{"formula": "K2ThBr4Cl2", "sg": "C2/m", "xc": "r2SCAN+rVV10", "average net Bader charge per K atom [e]": 0.88, "average net Bader charge per Th atom [e]": 2.49, "average net Bader charge per Br atom [e]": -0.70, "average net Bader charge per Cl atom [e]": -0.73}
{"formula": "CaRhGa6", "sg": "P4/mmm", "xc": "DFT-r2SCAN", "average net Bader charge per Ca atom [e]": 1.39, "average net Bader charge per Rh atom [e]": -1.05, "average net Bader charge per Ga atom [e]": -0.06}
{"formula": "niobium(V) bromide", "sg": "P1̄, No. 2", "xc": "r2SCAN+rVV10", "average net Bader charge per Nb atom [e]": 2.13, "average net Bader charge per Br atom [e]": -0.43}
{"formula": "ZnNi₈La₃", "sg": "R3m, No. 160", "xc": "DFT-r2SCAN", "average net Bader charge per La atom [e]": 1.19, "average net Bader charge per Ni atom [e]": -0.45, "average net Bader charge per Zn atom [e]": 0.06}